According to PBE+D3(BJ), Hf₂ZrSe₆ (P3̄m1) ((0001) in-plane biaxial strain of +1.6%) has a length of lattice vector a of 3.781 Å, a lattice constant c of 18.08 Å, a D_calc of 6.839 g/cm3, a ⟨dNN⟩ of 2.685 Å, a distance from zirconium to the closest atom in its first coordination shell of 2.694 Å and a largest Zr–ligand distance in the first coordination shell of 2.694 Å.

According to DFT (PBEsol), ordered PtGe₀.₁₂₅Si₀.₈₇₅ (Pm) ((100) in-plane biaxial strain of -3%) has a length of lattice vector a of 5.809 Å, a unit cell dimension b of 7.022 Å, a lattice constant c of 5.756 Å, a D_calc of 12.94 g/cm3, a ⟨dNN⟩ of 2.414 Å and a distance from platinum to the closest atom in its first coordination shell of 2.400 Å.

At the PBE+D3(BJ) level, ordered Bi₂SbTe₂.₅Se₀.₅ (P3m1) ((0001) in-plane biaxial strain of +1%) shows a length of lattice vector a of 4.391 Å, a lattice constant c of 23.23 Å, a D_calc of 7.693 g/cm3, a ⟨dNN⟩ of 3.062 Å, a distance from bismuth to the closest atom in its first coordination shell of 3.000 Å and a largest Bi–ligand distance in the first coordination shell of 3.256 Å.

According to DFT (PBEsol), EuGaO₃ (C2/m) (under uniaxial strain of +1.6% in the [100] direction) has a length of lattice vector a of 13.11 Å, a unit cell dimension b of 3.636 Å, a lattice constant c of 5.799 Å, a D_calc of 6.489 g/cm3, a ⟨dNN⟩ of 1.978 Å and a distance from europium to the closest atom in its first coordination shell of 2.324 Å.

According to PBE+U, SrFe₃Ge₄O₁₂ (C2) has a length of lattice vector a of 10.33 Å, a unit cell dimension b of 9.391 Å, a lattice constant c of 5.522 Å and a β (conventional cell) of 105.6 deg.

At the DFT (PBEsol) level, a sheet of MoSe₂ shows a length of lattice vector a of 3.267 Å, a ⟨dNN⟩ of 2.515 Å and a geometric thickness (center to center of the outermost atoms) of 3.329 Å.

At the DFT (r2SCAN) level, WMo₂Si₆ (C222) shows a length of lattice vector a of 4.587 Å, a unit cell dimension b of 7.940 Å, a lattice constant c of 6.588 Å, a D_calc of 7.533 g/cm3, a ⟨dNN⟩ of 2.556 Å and a distance from silicon to the closest atom in its first coordination shell of 2.546 Å.

At the DFT (PBEsol) level, ordered AlP₀.₂₅Sb₀.₅As₀.₂₅ (Pmm2) (at p = 8 GPa) shows a length of lattice vector a of 4.014 Å, a unit cell dimension b of 8.035 Å, a lattice constant c of 5.669 Å, a D_calc of 4.153 g/cm3, a ⟨dNN⟩ of 2.406 Å and a distance from aluminum to the closest atom in its first coordination shell of 2.334 Å.